Calculated properties

DFT-PBEsol predicts that monoclinic HfMoO5 (C2/m) (-1.6% uniaxial strain parallel to [100]) (remark: without LO-TO splitting) has an ω_max(Γ) of 964 cm⁻¹.
DFT-r2SCAN gives orthorhombic ordered MgS0.5Se0.5 (Ima2) a ΔE_f of -1.55 eV/atom.
DFT-r2SCAN gives HfTi6N7 (I4/mmm) (+2% biaxial strain in the (001) plane) an a of 3.095 angstrom, a lattice constant c of 29.77 angstrom, a mass density of 6.564 g/cm3, an average distance from each atom to its closest neighbor of 2.095 angstrom, a shortest center-to-vertex distance in the Hf coordination polyhedron of 2.189 angstrom and a first-shell Hf bond distance (max.) of 2.193 angstrom.
MACE-MPA-0 (machine-learned potential) predicts that orthorhombic ordered Ta0.5Nb0.5C (Imm2) has an atomic volume of 11.7 Å³ per atom.
GFN1-xTB (tight binding) gives triclinic ordered Hf0.25Zr0.75S2 (P1) (uniaxial ε_[100] = -2.4%, ε_⊥ = 0) a calculated E_gap of 0.73 eV.
SevenNet-0 (machine-learned potential) gives quaternary Heusler VMnCoAl (F-43m) a lowest optical-branch frequency at the BZ center (negative for an imaginary mode) of 109.2 cm⁻¹.
DFT-PBE gives monoclinic aluminum niobate (uniaxial ε_[001] = +1%, ε_⊥ = 0) (remark: doubtful) an electron band mass of 1.29 m0.
DFT-PBE gives orthorhombic AuSn8Sb (C222) (biaxially strained by -1.5% in the (001) plane) an atomic volume of 28.0 Å³ per atom.
DFT-PBEsol gives tetragonal MnFeNi6 (P4/mmm) (biaxially strained by -3.6% in the (001) plane) a net magnetic moment μ of 1.17 μB/atom.
DFT-r2SCAN gives tetragonal ordered HfGe0.5Si0.5Te (P-4m2) (+3% biaxial strain in (001), no Poisson relaxation) (remark: doubtful: it relaxed to a cell whose proportions differ from the given one's by over 8%) an average DOS within approximately ±0.2 eV of the Fermi level of 0.207 states/eV per atom, a total energy per atom referenced to zero strain of 26.62 meV per atom and a ⟨σ_∥⟩ (tension positive) of 5.753 GPa.
WC predicts that tetragonal HfCoGa5 (P4/mmm) has an average DOS within approximately ±0.2 eV of the Fermi level of 0.374 states/eV per atom.
rigid-ion Morse (force field) predicts that rhombohedral Mg2Zn5O7 (R3m) has a bulk modulus B of 142 GPa.
DFT-PBEsol gives Li2La (Fd-3m) an atomic volume of 25.3 Å³ per atom.
DFT-PBE predicts that Sr2ZrHfO6 (I4/m) (remark: doubtful) has a hole eff. mass (directional harmonic avg.) of 2.241 m0.
DFT-PBE predicts that monoclinic Ta3WC2N2 (Cm) (biaxially strained by +1.2% in the (100) plane) has an average DOS within approximately ±0.2 eV of the Fermi level of 0.404 states/eV per atom, a total energy per atom referenced to zero strain of 7.311 meV per atom and a ⟨σ_∥⟩ (tension positive) of 8.787 GPa.
Stillinger-Weber (force field) gives tetragonal ordered Cd0.5Hg0.5Te (P-4m2) (-1% uniaxial strain parallel to [100]) an atomic volume of 33.7 Å³ per atom.